Computed values

asymmetric 33.6° grain boundary (-2 -13 5)/(-3 -3 2) (Σ33) in bcc Mo by r2SCAN -> site-to-nucleus distance of the largest interstitial site 2.09 Å